First-principles data

- Hf1 N2 Zr1 (No. 166): anisotropic Eliashberg theory in PBEsol critical temperature within the anisotropic Migdal–Eliashberg formalism 7.5 K
- Zr4Ni4Pb3Bi (P-43m): anisotropic Eliashberg theory in PBEsol critical temperature within the anisotropic Migdal–Eliashberg formalism 0.0 K
- Nb3 Re1 Ru2 (No. 164): anisotropic Eliashberg theory in PBEsol critical temperature within the anisotropic Migdal–Eliashberg formalism 23.9 K
- AcTh2BiSb2 (P-3m1): anisotropic Eliashberg theory in PBEsol critical temperature within the anisotropic Migdal–Eliashberg formalism 0.0 K
- rutile IrO₂: anisotropic Eliashberg theory in PBEsol critical temperature within the anisotropic Migdal–Eliashberg formalism 0.0 K
- MoTc2Si (Fm-3m): anisotropic Eliashberg theory in PBEsol critical temperature within the anisotropic Migdal–Eliashberg formalism 2.7 K
- Au1 Bi1 (No. 194): anisotropic Eliashberg theory in PBEsol critical temperature within the anisotropic Migdal–Eliashberg formalism 1.2 K
- In1 Pb1 Rh3 S2 (No. 166): anisotropic Eliashberg theory in PBEsol critical temperature within the anisotropic Migdal–Eliashberg formalism 0.0 K
- As2 Cu2 K1 (No. 139): anisotropic Eliashberg theory in PBEsol critical temperature within the anisotropic Migdal–Eliashberg formalism 0.0 K
- Sc2MoC2N (P-3m1): anisotropic Eliashberg theory in PBEsol critical temperature within the anisotropic Migdal–Eliashberg formalism 17.6 K
- epsilon-ZrH2 (I4/mmm): anisotropic Eliashberg theory in PBEsol critical temperature within the anisotropic Migdal–Eliashberg formalism 0.0 K
- B3 C5 Y2 (No. 38): anisotropic Eliashberg theory in PBEsol critical temperature within the anisotropic Migdal–Eliashberg formalism 4.5 K